Calculated properties

At the HSE06 hybrid DFT level, a Zr$_{Hf}$-Ta$_{Hf}$ pair in monoclinic HfO$_2$ (charge -1, spin 1, about C1 symmetry, nucleus: Hf with 7 O at 2.06 to 2.24 Å, 4.04 Å from the atom with the most spin) shows a spin-up minus spin-down electron count in the atom's Voronoi cell of 0.009 electrons and an atomic d spin population ρ$_d$ (PAW sphere) of 0.009 electrons.